Calculated properties

formula & space group & case & method & result \\
\hline
ordered Hf0.5Zr0.5O2 & Pc, monoclinic & Ta dopant on a Hf site complexed with an Y dopant on a Hf site, an ordered alloy & r²SCAN & binding energy (Ta_Hf^{+} + Y_Hf^{0} -> (Ta_Hf-Y_Hf)^{+}, > 0 is attractive) 0.06 eV; binding energy (Ta_Hf^{+} + Y_Hf^{-} -> (Ta_Hf-Y_Hf)^{0}, > 0 is attractive) 0.23 eV; binding energy (Ta_Hf^{0} + Y_Hf^{-} -> (Ta_Hf-Y_Hf)^{-}, > 0 is attractive) 0.05 eV \\
rutile germanium oxide & - & Mn dopant on a Ge site, in the growth that favours it most & r2SCAN with HSE06 band edges & ΔH_f (E_F = E_VBM + E_g/2) -0.02 eV \\
CsFe3Se2O6F6 & P-3m1, trigonal & (10-12) surface, F-terminated, with O beneath, from the bulk band edges & r2SCAN+U & ionization potential 7.8 eV \\
Mo3Se4S2 & P3m1, trigonal & (0001) surface, Se-terminated, with Mo, Se, Se, Mo, Se and S beneath, from the bulk band edges & r2SCAN+rVV10 & electron affinity (EA) 4.8 eV \\
stannite SnBeCu2S4 & - & vacancy on the Cu sublattice, in the growth that favours it most & r2SCAN with HSE06 band edges & defect formation energy of the 0 charge state for E_F at the valence band edge 0.98 eV; defect formation energy of the -1 charge state for E_F at the valence band edge 1.06 eV \\
full-Heusler CrFe2Si & - & (100) surface, CrSi-terminated, with 2 Fe beneath & r²SCAN & electron work function 3.7 eV \\
W2GaLiO8 & P2/c, monoclinic & F dopant on an O site, site 4g at 0.37 0.38 0.43, in the growth that favours it most & r2SCAN with HSE06 band edges & defect formation energy of the +1 charge state for E_F at the valence band edge -2.52 eV; defect formation energy of the 0 charge state for E_F at the valence band edge 1.17 eV; defect formation energy of the -1 charge state for E_F at the valence band edge 5.58 eV \\
GaInCu2Te2Se2 & C2, monoclinic & F dopant on a Se site, in the growth that favours it most & r2SCAN+rVV10 with HSE06 band edges & ΔH_f (E_F = E_VBM + E_g/2) 1.62 eV \\